Simulation summary

Formula	Symmetry	System	Functional	Remark	Result
Zr2PtNiGe4	Pm	neutral Pt-on-Ni antisite, 32-atom cell	r²SCAN	-	density of states within about 0.4 eV of the Fermi level 0.416 states/eV per atom
HfScZr6	#38	neutral vacancy on the Sc sublattice, 32-site supercell, all Δμ = 0 relative to the elemental phases	MACE-MPA-0 (machine-learned potential)	-	formation energy 2.5 eV
Se6Sn2V	#162	two-dimensional structure, 1L	GGA-PBEsol	-	work function 5.8 eV
Y5AuSe4	I4/m	-	GGA-PBEsol	-	calculated band gap 0.0 eV
Cu3Ni3Ti2(10-10) slab	#155	slab thickness = 3.9 Å	SOGGA	-	work function 4.0 eV
Au6BaSi8	#148	Ge atom occupying a Si lattice site (6-fold site), 1/16 substitution	GGA-PBEsol	-	density of states within about 0.4 eV of the Fermi level 0.352 states/eV per atom
Ga2IrLa5(010) slab	#55	slab thickness = 12.1 Å	GGA-PBEsol	-	work function 2.7 eV
Al4Mo	#8	-	MS-B86bl	-	density of states within about 0.4 eV of the Fermi level 0.355 states/eV per atom
LiP	#14	-	HSE	doubtful: it includes the strain energy of another functional's geometry	formation energy -0.6 eV/atom
PdSe4Sn	#12	-	CAM-B3LYP	-	calculated widest gap near the Fermi level 2.427 eV; calculated gap between filled and empty levels 2.427 eV
SiC2N4	Pn-3m	-	r²SCAN	-	calculated widest gap near the Fermi level 4.823 eV; calculated gap between filled and empty levels 4.823 eV
YRh2Zn3	P6/mmm	Ru substituting for Rh, 1 in 12	r2SCAN+SOC	-	density of states within about 0.4 eV of the Fermi level 0.614 states/eV per atom
Cl3GeNa	#161	neutral vacancy on the Na sublattice, 30-site supercell, all Δμ = 0 relative to the elemental phases	mBEEF	doubtful: it includes the strain energy of another functional's geometry	formation energy 4.3 eV
L21 AlNi2Ta(110) slab	-	slab thickness = 12.6 Å	r²SCAN	-	work function 4.5 eV
RuCoNi2	R-3m	-	GGA-PBEsol	-	elastic constant C12 197.4 GPa; elastic constant C13 134.9 GPa; elastic constant C33 452.2 GPa; elastic constant C44 114.7 GPa; largest spin moment on one atom 1.712 μB; Poisson's ratio (Hill average) 0.294
K2Mg2O7Si2	#162	neutral vacancy on the Si sublattice, 39-site supercell, all Δμ = 0 relative to the elemental phases	GGA-PBEsol	-	formation energy 14.7 eV